AcH2F6 (C2/m) / r2SCAN / absolute VBM↑–VBM↓ separation 0.23 eV
SrCa2F7 (Cm) / r2SCAN / absolute VBM↑–VBM↓ separation 0.02 eV
YbF3 (Pnma) / r2SCAN / absolute VBM↑–VBM↓ separation 0.93 eV
SrAl3(BO3)4 (R32) / r2SCAN / absolute VBM↑–VBM↓ separation 0.04 eV
GdTb(PO4)2 (I-4m2) / r2SCAN / absolute VBM↑–VBM↓ separation 0.01 eV
CsRbRuF6 (P312) / r2SCAN / absolute VBM↑–VBM↓ separation 0.72 eV
Sr4F9 (I4/mmm) / r2SCAN / absolute VBM↑–VBM↓ separation 0.03 eV
FeSnF6·6H2O (R-3) / r2SCAN+U+rVV10 / absolute VBM↑–VBM↓ separation 1.65 eV
LiYbP4O12 (lithium ytterbium tetraphosphate) (C2/c) / r2SCAN / absolute VBM↑–VBM↓ separation 0.20 eV